Calculated properties

tetragonal Sc2As (No. 129) by r2SCAN+rVV10 → DOS within ~0.2 eV of E_F 0.733 states/eV per atom
tetragonal Sn4CGe3 (No. 115) by r2SCAN+rVV10+SOC → DOS within ~0.2 eV of E_F 0.099 states/eV per atom